{"compound": "ZrS2", "space_group": "P63mc", "method": "GW (G0W0@r²SCAN)", "computed smallest direct band-gap energy Eg,dir [eV]": 2.66, "quasi-particle pole strength at the valence band top": 0.75, "quasiparticle renormalization factor Z at the CBM": 0.76, "computed fundamental gap including spin–orbit effects [eV]": 2.04, "computed SOC-corrected minimum direct gap [eV]": 2.64, "expt.": "ZrS2 (P-3m1): band gap 1.68 eV (n-type)"}
{"compound": "Rh3RuSc4", "space_group": "Pmmm", "method": "r²SCAN", "position of the reflectivity dip [nm]": 430, "reflectance at the dip [%]": 34}
{"compound": "Ru2NbHf", "space_group": "P4/mmm", "method": "r²SCAN", "average imaginary part of the interband relative permittivity (800–2500 nm)": 37}
{"compound": "TaNpNa2N4", "space_group": "P2/m", "method": "r²SCAN shifted to the HSE06 gap", "n(589 nm) nearly ⊥ ab": 2.28, "real part of the refractive index at 589 nm with the electric field 5° off the a axis": 3.20, "RI at 589 nm (along b)": 3.70}
{"compound": "Ru10Nb3Hf3B4", "space_group": "Amm2", "method": "r²SCAN", "E_f [eV/atom]": -0.67}
{"compound": "MnRb3H6", "space_group": "Fm-3m", "method": "r²SCAN+SOC", "magneto-crystalline anisotropy energy density K_MCA [MJ/m³]": 0.43, "MCA energy [meV per magnetic atom]": 0.44, "spin-only magnetisation [T]": 0.14}
{"compound": "Ti2NiIrCu2Al2", "space_group": "P-4m2", "method": "r²SCAN", "mean Bader basin volume V_Bader of Ti [Å³]": 9.5, "mean Bader basin volume V_Bader of Ni [Å³]": 18.4, "mean Bader basin volume V_Bader of Ir [Å³]": 25.8, "mean Bader basin volume V_Bader of Cu [Å³]": 14.9, "mean Bader basin volume V_Bader of Al [Å³]": 7.2}
{"compound": "UCuPb2Se5", "space_group": "Cmc21", "method": "r²SCAN+rVV10", "E_f [eV/atom]": -0.84}
{"compound": "AlIrRuMn", "space_group": "F-43m", "method": "r²SCAN", "minimum Mn–Ir interatomic distance [angstrom]": 2.59, "minimum Mn–Ru interatomic distance [angstrom]": 2.59, "minimum Ru–Al interatomic distance [angstrom]": 2.59}
{"compound": "Zr3LaBa4O12", "space_group": "Im-3m", "method": "r²SCAN", "orbital-resolved DOS at EF for Ba 5d (eV⁻¹ per Ba atom)": 0.011, "orbital-resolved DOS at EF for La 5d (eV⁻¹ per La atom)": 0.015, "orbital-resolved DOS at EF for La 4f (eV⁻¹ per La atom)": 0.055, "orbital-resolved DOS at EF for Zr 4d (eV⁻¹ per Zr atom)": 0.006, "orbital-resolved DOS at EF for O 2p (eV⁻¹ per O atom)": 0.34}
{"compound": "Au3Pt5", "space_group": "Pmmm", "method": "r²SCAN", "color coordinate L*": 86, "CIELAB a*": 1, "color parameter b*": 6, "metric chroma C*ab": 6}
{"compound": "V3Mn2Ga2", "space_group": "R-3m", "method": "r²SCAN", "mean Bader basin volume V_Bader of V [Å³]": 12.0, "mean Bader basin volume V_Bader of Mn [Å³]": 13.7, "mean Bader basin volume V_Bader of Ga [Å³]": 15.7}
{"compound": "GaNiLa2Si2", "space_group": "Imm2", "method": "r²SCAN", "ωp [eV]": 2.67, "r.m.s. Fermi speed [×10⁵ m/s]": 3.47, "ρλ [×10⁻¹⁶ Ω m²]": 26.0, "minimum plasma frequency [eV]": 2.22, "largest intraband plasma frequency [eV]": 3.10, "ρλ along the most favorable axis [×10⁻¹⁶ Ω m²]": 20.3}
{"compound": "YPd6O8", "space_group": "Fm-3m", "method": "r²SCAN", "free-carrier plasma energy without interband screening [eV]": 1.32, "absorptance averaged over the solar spectrum in the opaque limit [%]": 73, "T_vis of a 10 nm film [%]": 49, "average imaginary part of the interband relative permittivity (800–2500 nm)": 1.5}
{"compound": "Mg2ZnGa", "space_group": "Amm2", "method": "r²SCAN", "n(Zn 3d) per atom summed over filled states": 10, "barycentre of the filled part of the Zn 3d band referenced to the Fermi energy [eV]": -7.74, "n(Ga 4s) per atom summed over filled states": 1.6, "barycentre of the filled part of the Ga 4s band referenced to the Fermi energy [eV]": -6.52, "n(Ga 4p) per atom summed over filled states": 3.5, "barycentre of the filled part of the Ga 4p band referenced to the Fermi energy [eV]": -2.91}
{"compound": "O3-CrNaO2", "method": "r²SCAN+U", "mean atomic spin moment of chromium including its induced spin density [Bohr magnetons]": 3}
{"compound": "Ga3Pt12Mo", "space_group": "P4/mmm", "method": "r²SCAN", "computed energy gap [eV]": 0.00}
{"compound": "PuMg2K3Cl9", "space_group": "C2/m", "method": "r²SCAN+rVV10", "atomic volume [Å^3/atom]": 27.3}
{"compound": "Ga4Ni2Co", "space_group": "I4/mmm", "method": "r²SCAN", "reflectance at 450 nm [%]": 45, "reflectance at 550 nm [%]": 49, "reflectance at 633 nm [%]": 47, "reflectance at 650 nm [%]": 47}
{"compound": "LiNa2AsSe4", "space_group": "I-4", "method": "r²SCAN+rVV10", "distance to the convex hull [meV atom⁻¹]": 27, "cohesive energy Ec [eV/atom]": 3.04, "theoretical density [g/cm³]": 3.67}
{"compound": "KLiN2H4", "space_group": "Pnma", "method": "r²SCAN+rVV10 shifted to the HSE06 gap", "optical absorption edge at 1 μm⁻¹ (direct transitions only) [eV]": 4.51, "computed blueshift of the absorption onset from the bandgap [eV]": 0.37, "optical absorption edge at 10 μm⁻¹ (direct transitions only) [eV]": 6.36, "absorption coefficient at 589 nm from direct transitions [per μm]": 0.00, "ideal solar cell efficiency for a 0.5 μm thick absorber with direct absorption only [%]": 0.0}
{"compound": "Ga-I", "method": "r²SCAN", "ωp [eV]": 5.34, "r.m.s. Fermi speed [×10⁵ m/s]": 11.3, "ρλ [×10⁻¹⁶ Ω m²]": 21.8, "minimum plasma frequency [eV]": 2.71, "largest intraband plasma frequency [eV]": 7.49, "ρλ along the most favorable axis [×10⁻¹⁶ Ω m²]": 11.9}
{"compound": "Ag2Y2Ca", "space_group": "P4/mbm", "method": "r²SCAN", "mean Bader basin volume V_Bader of Ca [Å³]": 17.4, "mean Bader basin volume V_Bader of Y [Å³]": 20.9, "mean Bader basin volume V_Bader of Ag [Å³]": 37.8}
{"compound": "Bi2Pd4Ba", "space_group": "I4/mcm", "method": "r²SCAN", "free-carrier plasma energy without interband screening [eV]": 4.25, "unscreened plasma energy (minimum over polarisation directions) [eV]": 3.69, "lowest bulk plasmon energy [eV]": 10.13, "absorptance averaged over the solar spectrum in the opaque limit [%]": 47, "T_vis of a 10 nm film [%]": 36, "hyperbolic bandwidth [eV]": 0.00}